{"compound": "AuBa4Cu2", "space_group": "C2/m", "method": "DFT (r2SCAN)", "formation enthalpy [eV per atom]": -0.17}
{"compound": "Co2FeAl", "space_group": "Fm-3m", "system": "Ga substituting for Al, 1 in 8", "method": "r²SCAN+rVV10", "ΔE_sub [eV]": 0.50}
{"compound": "Cu2La", "system": "(110)-oriented film, t ≈ 13 Å, outermost Cu atoms replaced with Au", "method": "BEEF-vdW", "electron work function [eV]": 3.62}
{"compound": "C6Ge5Si3", "space_group": "Cm", "system": "point defect Al_{Ge} (site 5 of 5), sublattice concentration 1/20", "method": "DFT (PBEsol)", "remark": "doubtful: it relaxed to a cell whose proportions differ from the given one's by over 8%", "N(E) within ~0.4 eV of EF [states/eV per atom]": 0.072}
{"compound": "Ba4Zn3AgPb4", "space_group": "Imm2", "method": "DFT (r2SCAN)", "remark": "doubtful: it includes the strain energy of another functional's geometry", "formation enthalpy [eV per atom]": -0.54}
{"compound": "V2W", "space_group": "Fd-3m", "method": "hybrid DFT (HSE06)", "N(E) within ~0.4 eV of EF [states/eV per atom]": 0.414}
{"compound": "Fe2Ni3", "space_group": "C2/m", "method": "DFT (r2SCAN)", "magnetic moment [μB per atom]": 1.59, "expt.": "Fe0.4Ni0.6 (alloy, Fm-3m): saturation moment per atom 1.45 μB"}
{"compound": "Pd4Si2Sr", "space_group": "P4_2/mnm", "system": "(0 0 1)-oriented surface, t_film = 5.6 Å", "method": "DFT (r2SCAN)", "N(E) within ~0.2 eV of EF [states/eV per atom]": 0.370}
{"compound": "Al2O3", "space_group": "C2/c", "system": "(010) surface, 8.6 Å film", "method": "hybrid DFT (HSE06)", "E_surf [J/m^2]": 1.70, "expt.": "Al2O3 (phase not stated): mean surface energy 0.905 J/m² (face)"}
{"compound": "Hf2RhRu", "space_group": "Fm-3m", "system": "point defect Pd_{Rh}, sublattice concentration 1/8", "method": "r²SCAN+rVV10", "N(E) within ~0.4 eV of EF [states/eV per atom]": 0.674}
{"compound": "AuPSr", "system": "(100)-oriented film, roughly 8 angstroms thick, using the ordered phase's crystallographic axes", "method": "DFT (r2SCAN)", "electron work function [eV]": 3.32}
{"compound": "B2TiW", "space_group": "Amm2", "system": "point defect Ti_{W} (q = 0), 28-atom host supercell, chemical potentials taken from the elemental phases", "method": "SevenNet-0 (machine-learned potential)", "ΔEf [eV]": -0.79}